Zr7TaC4 (P3m1) by r2SCAN+SOC → density of states within about 0.4 eV of the Fermi level 0.740 states/eV per atom
Pt2Sn3 (P63/mmc), Pb substituting for Pt, 25% Pb by DFT-r2SCAN → density of states within about 0.4 eV of the Fermi level 0.370 states/eV per atom
Ti5In2 (C2/m), neutral H interstitial, 28-atom cell by DFT-PBEsol → density of states within about 0.4 eV of the Fermi level 1.086 states/eV per atom
Ga1 Sb2 Ti3 Zr3 (P-62m), neutral zirconium vacancy, 27-atom cell by DFT-r2SCAN → density of states within about 0.4 eV of the Fermi level 0.679 states/eV per atom
tungsten digermanide (I4/mmm), gold incorporated on the tungsten sublattice, 1 in 9 by DFT-r2SCAN → density of states within about 0.4 eV of the Fermi level 0.226 states/eV per atom
Al3 Mo1 Ru4 (I4/mmm) by SG4 → density of states within about 0.4 eV of the Fermi level 0.490 states/eV per atom
Au4 Pt5 (I4/mmm), neutral platinum vacancy (next to 6 Au and 6 Pt), 27-atom cell by DFT-r2SCAN → density of states within about 0.4 eV of the Fermi level 0.927 states/eV per atom
Ni1 Pd2 Zn1 (Fm-3m), neutral nickel-on-palladium antisite defect, 32-atom cell by DFT (LDA) → density of states within about 0.4 eV of the Fermi level 1.481 states/eV per atom, spin polarisation near the Fermi level -26.50 %, net spin moment of the cell 3.117 μB, largest spin moment on one atom 0.312 μB
Al1 Au4 Ga1 Y6 (I4/mmm) by r2SCAN+SOC → density of states within about 0.4 eV of the Fermi level 0.525 states/eV per atom
Se5 Sr1 Y4 (R-3m), lutetium incorporated on the yttrium sublattice (site 2 of 2), 25% Lu by DFT-r2SCAN → density of states within about 0.4 eV of the Fermi level 0.397 states/eV per atom
Co2 Fe1 Mn1 Ni4 (P4mm), neutral iron-on-manganese antisite defect, 32-atom cell by DFT-PBEsol → density of states within about 0.4 eV of the Fermi level 1.069 states/eV per atom, spin polarisation near the Fermi level -9.43 %, net spin moment of the cell 42.87 μB, largest spin moment on one atom 2.866 μB
B2 MnPd (Pm-3m) by BEEF-vdW → density of states within about 0.4 eV of the Fermi level 0.627 states/eV per atom, largest spin moment on one atom 3.962 μB; vs experimental value: MnPd (P4/mmm): ordered moment = 4.4 μB (for Mn, neutron diffraction)
cubic Laves phase lanthanum dialuminide (Fd-3m), neutral nitrogen interstitial defect, 24-atom cell by DFT (LDA) → density of states within about 0.4 eV of the Fermi level 0.556 states/eV per atom
Fe4 Hf1 Pt1 (F-43m), tantalum incorporated on the hafnium sublattice, 1 in 4 by WC → density of states within about 0.4 eV of the Fermi level 0.907 states/eV per atom, spin polarisation near the Fermi level -26.29 %, net spin moment of the cell 31.7 μB, largest spin moment on one atom 2.033 μB
Mn2CoSb (F-43m) by DFT-PBEsol → density of states within about 0.4 eV of the Fermi level 0.807 states/eV per atom, spin polarisation near the Fermi level 72.87 %, largest spin moment on one atom 2.931 μB
MgV2O4 (I41/amd), Na substituting for Mg, 1 in 4 by DFT-PBEsol (remark: not the ground state) → density of states within about 0.4 eV of the Fermi level 0.649 states/eV per atom, spin polarisation near the Fermi level 77.67 %, net spin moment of the cell 14.38 μB, largest spin moment on one atom 1.422 μB